First-principles data

[transition-state theory with Eckart tunneling on PBE0-D3(BJ)//ωB97X-D3(BJ)] gas-phase insertion WH2Cp2 + SiCl2 → WH(SiHCl2)Cp2 (remark: the same calculation in ωB97M-V missed its lab check on rates; may be far slower at low pressure): log10 of the bimolecular rate constant in cm³/(molecule·s) at 100 °C (high-pressure limit) = -17.0, log10 of the bimolecular rate constant in cm³/(molecule·s) at 200 °C (high-pressure limit) = -16.6, log10 of the bimolecular rate constant in cm³/(molecule·s) at 300 °C (high-pressure limit) = -16.3, log10 of the bimolecular rate constant in cm³/(molecule·s) at 400 °C (high-pressure limit) = -16.1
[transition-state theory with Eckart tunneling on CCSD(T)//ωB97X-D3(BJ)] gas-phase abstraction reaction of H atoms with B(CH3)3 to give B(CH2)(CH3)2 and H2 (remark: this method's rates of abstraction were about tenfold off measurements): log10 of the bimolecular rate constant in cm³/(molecule·s) at 100 °C (high-pressure limit) = -13.7, log10 of the bimolecular rate constant in cm³/(molecule·s) at 200 °C (high-pressure limit) = -13.0, log10 of the bimolecular rate constant in cm³/(molecule·s) at 300 °C (high-pressure limit) = -12.5, log10 of the bimolecular rate constant in cm³/(molecule·s) at 400 °C (high-pressure limit) = -12.1
[transition-state theory with Eckart tunneling on CCSD(T)//ωB97X-D3(BJ)] gas-phase abstraction reaction of AlH(CH3)2 with NH2 to give AlH(CH2)(CH3) and NH3 (remark: this method's rates of abstraction were about tenfold off measurements; overstated, as the saddle lies below the reactants): log10 of the bimolecular rate constant in cm³/(molecule·s) at 100 °C (high-pressure limit) = -10.1, log10 of the bimolecular rate constant in cm³/(molecule·s) at 200 °C (high-pressure limit) = -10.8, log10 of the bimolecular rate constant in cm³/(molecule·s) at 300 °C (high-pressure limit) = -11.1, log10 of the bimolecular rate constant in cm³/(molecule·s) at 400 °C (high-pressure limit) = -11.4
[transition-state theory with Eckart tunneling on ωB97M-V//ωB97X-D3(BJ)] gas-phase ligand exchange Ru(CH3)Cp(CO)2 + Si2H6 → RuHCp(CO)2 + CH3SiH2SiH3 (remark: not checked against measurements; part of the path wasn't followed, so the barrier may be higher): log10 of the bimolecular rate constant in cm³/(molecule·s) at 100 °C (high-pressure limit) = -40.6, log10 of the bimolecular rate constant in cm³/(molecule·s) at 200 °C (high-pressure limit) = -35.2, log10 of the bimolecular rate constant in cm³/(molecule·s) at 300 °C (high-pressure limit) = -31.6, log10 of the bimolecular rate constant in cm³/(molecule·s) at 400 °C (high-pressure limit) = -29.1